DFT results

r2SCAN with HSE06 band edges predicts that Cr(Ga) in gallium nitride has a number of unpaired spins in charge state +3 of 0.00, a number of unpaired spins in charge state +2 of 1, a number of unpaired spins in charge state +1 of 2 and a number of unpaired spins in charge state 0 of 3. r2SCAN with HSE06 band edges predicts that O vacancy in TeO2 (space group Fdd2) (remark: further charges may be stable) has a number of unpaired spins in charge state +2 of 0.00, a number of unpaired spins in charge state +1 of 1 and a number of unpaired spins in charge state 0 of 0.00. r2SCAN with HSE06 band edges predicts that S(Cd) in Cd3BeS4 (space group P-43m) (remark: further charges may be stable) has a number of unpaired spins in charge state +2 of 0.00, a number of unpaired spins in charge state +1 of 1, a number of unpaired spins in charge state 0 of 0.00 and a number of unpaired spins in charge state -2 of 0.00. r2SCAN+rVV10 with HSE06 band edges gives Se(Cd) in ordered Hg0.25Cd0.75Se (space group P-43m) a number of unpaired spins in charge state +2 of 0.00, a number of unpaired spins in charge state +1 of 1 and a number of unpaired spins in charge state 0 of 0.00. r2SCAN+rVV10 with HSE06 band edges predicts that N on Se's site in orthorhombic SiSe2 (space group Ibam) (remark: further charges may be stable) has a number of unpaired spins in charge state 0 of 1 and a number of unpaired spins in charge state -1 of 0.00. r2SCAN+rVV10 with HSE06 band edges gives Sn vacancy in chalcopyrite CdSnP2 (space group I-42d) a number of unpaired spins in charge state +2 of 0.00, a number of unpaired spins in charge state +1 of 1 and a number of unpaired spins in charge state 0 of 0.00. r2SCAN with HSE06 band edges predicts that V(Ba) in tetragonal perovskite BTO (remark: By its imaginary polar vibration the perfect crystal would distort at 0 K, and these numbers are for the undistorted form) has a number of unpaired spins in charge state +2 of 0.00, a number of unpaired spins in charge state +1 of 1, a number of unpaired spins in charge state 0 of 0.00 and a number of unpaired spins in charge state -2 of 0.00. r2SCAN with HSE06 band edges gives In(Ti) in indium titanate (space group Pnma) a number of unpaired spins in charge state +2 of 1, a number of unpaired spins in charge state +1 of 0.00, a number of unpaired spins in charge state 0 of 1 and a number of unpaired spins in charge state -1 of 0.00. r2SCAN with HSE06 band edges predicts that Zr(La) in La3CuO2S3 (space group Pnma) (4c site (0.29, 0.25, 0.39)) (remark: further charges may be stable) has a number of unpaired spins in charge state +1 of 0.00 and a number of unpaired spins in charge state 0 of 1. r2SCAN+rVV10 with HSE06 band edges predicts that Sr vacancy in Sr4SeS3 (space group C2/m) (site 4i at 0.37 0 0.13) has a number of unpaired spins in charge state +2 of 0.00, a number of unpaired spins in charge state -1 of 1 and a number of unpaired spins in charge state -2 of 0.00. r2SCAN with HSE06 band edges gives V(P) in ordered Cd0.5Zn0.5GeP2 (space group I-4) a number of unpaired spins in charge state +1 of 0.00, a number of unpaired spins in charge state 0 of 1 and a number of unpaired spins in charge state -1 of 0.00. r2SCAN with HSE06 band edges predicts that P(i) in ordered GaSb0.5P0.5 (space group I-42d) has a number of unpaired spins in charge state +1 of 0.00, a number of unpaired spins in charge state 0 of 1 and a number of unpaired spins in charge state -1 of 0.00. r2SCAN with HSE06 band edges gives Y(i) in cubic KY3F10 a number of unpaired spins in charge state +3 of 0.00, a number of unpaired spins in charge state +2 of 1, a number of unpaired spins in charge state +1 of 2, a number of unpaired spins in charge state 0 of 1 and a number of unpaired spins in charge state -1 of 0.00. r2SCAN with HSE06 band edges predicts that F(i) in Mg2(BO3)F (space group Pnma) (remark: further charges may be stable) has a number of unpaired spins in charge state 0 of 1 and a number of unpaired spins in charge state -1 of 0.00. r2SCAN with HSE06 band edges gives Si(V) in yttrium orthovanadate (space group Cmcm) (remark: further charges may be stable) a number of unpaired spins in charge state 0 of 1 and a number of unpaired spins in charge state -1 of 0.00. r2SCAN with HSE06 band edges gives Sn(In) in Ca3In2Si3O12 garnet a number of unpaired spins in charge state +1 of 0.00, a number of unpaired spins in charge state 0 of 1 and a number of unpaired spins in charge state -1 of 0.00. r2SCAN with HSE06 band edges gives O(P) in ordered BeSnAs1.5P0.5 (space group C2) (remark: further charges may be stable) a number of unpaired spins in charge state +1 of 0.00, a number of unpaired spins in charge state -1 of 0.00 and a number of unpaired spins in charge state -2 of 1. r2SCAN with HSE06 band edges predicts that Rb on Cd's site in CsRb2CdH5 (space group I4/mcm) has a number of unpaired spins in charge state +3 of 0.00, a number of unpaired spins in charge state +1 of 0.00, a number of unpaired spins in charge state 0 of 1 and a number of unpaired spins in charge state -1 of 0.00. r2SCAN with HSE06 band edges gives N(O) in 3R-cuprous aluminate (remark: further charges may be stable) a number of unpaired spins in charge state 0 of 1 and a number of unpaired spins in charge state -1 of 0.00. r2SCAN with HSE06 band edges predicts that interstitial Al in YAG (Y3Al5O12) (space group Ia-3d) (remark: further charges may be stable) has a number of unpaired spins in charge state +3 of 0.00, a number of unpaired spins in charge state +2 of 1 and a number of unpaired spins in charge state +1 of 0.00. r2SCAN+rVV10 with HSE06 band edges gives Se(i) in ordered ZnTe0.25Se0.75 (space group P-43m) a number of unpaired spins in charge state +1 of 1, a number of unpaired spins in charge state 0 of 0.00 and a number of unpaired spins in charge state -2 of 0.00. r2SCAN with HSE06 band edges gives N(O) in strontium selenate (space group P21/c) (4e (0.33, 0.61, 0.02)) (remark: further charges may be stable) a number of unpaired spins in charge state +3 of 0.00, a number of unpaired spins in charge state +1 of 0.00, a number of unpaired spins in charge state 0 of 1 and a number of unpaired spins in charge state -1 of 0.00. r2SCAN with HSE06 band edges predicts that Nb(i) in scheelite-type dysprosium niobate has a number of unpaired spins in charge state -1 of 0.00. r2SCAN with HSE06 band edges gives interstitial H in Bi14Mo5O36 (space group C2) (remark: further charges may be stable) a number of unpaired spins in charge state +1 of 0.00, a number of unpaired spins in charge state 0 of 1 and a number of unpaired spins in charge state -1 of 0.00.